Simulation summary

TiVGe4 (space group F222) by DFT-PBE -> enthalpy of formation -0.29 eV/atom
4H-SnSe2 (space group P63mc), sheet, 2 layers by r2SCAN+D3(BJ) -> ionization energy 6.23 eV
IrRhPd2(010) slab (space group C2/m, No. 12), 5.4 Å thick by DFT (LDA) -> work function 5.13 eV
Al3PAs2 (space group P3m1, No. 156), neutral P antisite on the As site (P_As) (site 1 of 2), 54-atom supercell, elemental reference states by DFT-r2SCAN (remark: doubtful: it includes the strain energy of another functional's geometry) -> energy of formation -0.17 eV
LaScBiAlO6 (space group R3, No. 146) by DFT-PBE -> static εr 30.0
2H-vanadium disulfide (space group P6_3/mmc, No. 194), free-standing 2D crystal, number of layers: 2 by DFT (LDA) (remark: doubtful) -> cleavage energy Ecl 0.42 J m-2
Ga4Te2SeS (space group P3m1), Ge substituting for Ga (site 1 of 4), 1 in 16 by PBE+D3(BJ) -> calculated E_gap (HOMO-LUMO) 0.000 eV, calculated widest gap in the density of states around EF 0.263 eV
PtNi2(10-11) slab (space group P-3m1, No. 164), 6.4 Å thick by DFT-PBE -> work function 4.71 eV